Calculated properties

non-crystalline O<sub>0.6667</sub>Sn<sub>0.3333</sub>, C at the O position (C<sub>O</sub>), mean over sites
functional: r²SCAN
remark: the same calculation in HSE06 failed its lab check; a learned potential made the glass; only 2 of 6 sites gave a value
double acceptor level (-1/-2) above E<sub>v</sub>: 2.52 eV
transition level (0/-2) above E<sub>v</sub>: 2.62 eV

amorphous Y2O3, Yb on Y's site, mean over sites
functional: HSE
remark: this method failed its lab check; a learned potential made the glass; the carrier often lies away from the defect
donor level (+1/0) above E<sub>v</sub>: 0.64 eV
donor level (+1/0) below E<sub>c</sub>: 4.56 eV

non-crystalline O<sub>0.6</sub>La<sub>0.4</sub>, Hf at the La position (Hf<sub>La</sub>), mean over sites
functional: HSE
remark: this method failed its lab check; a learned potential made the glass; the carrier often lies away from the defect
donor level (+1/0) above E<sub>v</sub>: 4.05 eV
donor level (+1/0) below E<sub>c</sub>: 0.74 eV
acceptor level (0/-1) above E<sub>v</sub>: 4.13 eV
acceptor level (0/-1) below E<sub>c</sub>: 0.66 eV
transition level (+1/-1) above E<sub>v</sub>: 4.09 eV
transition level (+1/-1) below E<sub>c</sub>: 0.70 eV

non-crystalline O<sub>0.6667</sub>Ge<sub>0.3333</sub>, B at the Ge position (B<sub>Ge</sub>), mean over sites
functional: r²SCAN
remark: the same calculation in HSE06 failed its lab check; a learned potential made the glass
acceptor level (0/-1) above E<sub>v</sub>: 1.30 eV